First-principles data

| Formula | Symmetry | System | Method | out-of-plane strain normal to (11-20) [%] |
|---|---|---|---|---|
| cadmium metastannate | R32, No. 155 | +3% biaxial strain parallel to (11-20) | GGA-PBE | -3.017 |
| wurtzite MgSe | P63mc | +4.5% biaxial strain in the (11-20) plane | GGA-PBEsol | -4.065 |
| trigonal selenium | - | -1% biaxial strain parallel to (11-20) | PBE+D3(BJ) | 1.073 |
| HfMo5CN5 | P3m1 | -1.5% biaxial strain in the (11-20) plane | r²SCAN | 1.191 |
| ruthenium | - | -1.2% biaxial strain parallel to (11-20) | GGA-PBEsol | 0.788 |
| CuAl2 | P-3m1, No. 164 | +1.5% biaxial strain parallel to (11-20) | GGA-PBEsol | -1.333 |
| ordered Mg0.25Cd0.5Zn0.25O | P3m1, No. 156 | -1.5% biaxial strain parallel to (11-20) | GGA-PBE | 1.871 |
| ordered Hf0.5Ti0.5N | P-6m2, No. 187 | -3% biaxial strain parallel to (11-20) | GGA-PBEsol | 1.739 |
| TaLi2SbO6 | R3, No. 146 | +2.4% biaxial strain parallel to (11-20) | GGA-PBEsol | -1.351 |
| KSrCO3F | P-6m2 | +1% biaxial strain in the (11-20) plane | GGA-PBE | -0.661 |
| YIn2ScN4 | P3m1, No. 156 | -1.5% biaxial strain parallel to (11-20) | r²SCAN | 1.685 |
| Fe6ZrGe6 | P6/mmm, No. 191 | +2.4% biaxial strain parallel to (11-20) | r²SCAN | -1.055 |
| InAg | P-6m2, No. 187 | -1% biaxial strain parallel to (11-20) | GGA-PBEsol | 1.377 |
| ordered Cd0.5Zn0.5S0.5Se0.5 | P3m1, No. 156 | +1.5% biaxial strain parallel to (11-20) | r²SCAN | -1.431 |
| MoHfN2 | P-6m2, No. 187 | -1.2% biaxial strain parallel to (11-20) | GGA-PBE | 0.898 |
| Ga2InSb2As | P3m1, No. 156 | -0.5% biaxial strain parallel to (11-20) | GGA-PBEsol | 0.378 |
| MnZnSe2 | P3m1 | -1.6% biaxial strain in the (11-20) plane | GGA-PBEsol | 1.861 |
| Co6MoAl | P-6m2, No. 187 | +1.6% biaxial strain parallel to (11-20) | GGA-PBE | -1.304 |
| MoW2O9 | P-3m1, No. 164 | +1.2% biaxial strain parallel to (11-20) | GGA-PBEsol | -0.954 |
| GaInNAs | R3m, No. 160 | +1% biaxial strain parallel to (11-20) | GGA-PBEsol | -1.212 |
| ordered Mg0.5Cd0.5S0.5Te0.5 | R3m, No. 160 | -0.5% biaxial strain parallel to (11-20) | GGA-PBE | 0.429 |
| CaCu5-type Co5La | P6/mmm, No. 191 | +0.8% biaxial strain parallel to (11-20) | GGA-PBEsol | -1.099 |
| GeBiSb3Te7 | P3m1, No. 156 | -4.5% biaxial strain parallel to (11-20) | rev-vdW-DF2 | 2.905 |
| LiNbO3-type lithium tantalate | - | -2.4% biaxial strain parallel to (11-20) | GGA-PBEsol | 1.385 |